{"formula": "zinc-blende Si0.5Ge0.5", "case": "(B_{Si}–Va_{Si}) defect complex, an ordered alloy, charge -1, spin 1, about Cs symmetry, nucleus: B with 4 Ge at 2.08 to 2.19 Å, part of the defect, 5.89 Å from the atom with the most spin", "xc": "PBEsol on HSE06 geometries", "isotropic ¹¹B hyperfine coupling a [MHz]": 0.40, "axial ¹¹B hyperfine coupling b (A∥ = a + 2b) [MHz]": 0.38, "quadrupole coupling eQVzz/h of ¹¹B [MHz]": 0.49, "net spin on the atom (in its Voronoi cell) [electrons]": 0.010}
{"formula": "clean NiSi(010) (Pnma setting, b the shortest axis)", "case": "HfCl4 adsorbed on a full inhibitor layer of (dimethylamino)trimethylsilane (bound by SiMe3(NMe2) → SiC5H14N* + ½ H2; 0.9 per nm²), in-plane cell area 1.13 nm²", "xc": "r2SCAN+rVV10", "remark": "the slab has a lower form", "shortest distance from the molecule's Cl to the surface's Ni [Å]": 2.33, "shortest distance from the molecule's Hf to the surface's Si [Å]": 2.84, "height of the precursor's Hf above the undisturbed layer's top heavy atom [Å]": -2.1, "net Bader charge of the adsorbed molecule [e]": -0.33}
{"formula": "gaseous WFCl3⁺", "case": "doublet, cation of: trichlorofluorotungsten", "xc": "ωB97X-D3(BJ)", "Hirshfeld charge on the W atom [e]": 0.81, "Hirshfeld charge on the F atom [e]": -0.09, "least positive Hirshfeld charge on one Cl atom [e]": 0.09, "most positive Hirshfeld charge on one Cl atom [e]": 0.10, "Hirshfeld spin population on the W atom": 0.72, "Hirshfeld spin population on the F atom": 0.04}
{"formula": "B-Ta2O5", "sg": "C2/c", "case": "Fe_{i}", "xc": "r2SCAN with HSE06 band edges", "remark": "a lower state may be missing", "zero phonon line (hole capture at charge +2) [eV]": 2.65, "relaxation energy (hole capture at charge +2) [eV]": 1.00, "mean phonon energy (hole capture at charge +2) [meV]": 60, "lower bound on the Huang Rhys factor (hole capture at charge +2)": 16.6, "classical barrier to nonradiative capture (hole capture at charge +2) [eV]": 0.69, "emission width at 300 K (hole capture at charge +2) [eV]": 0.63}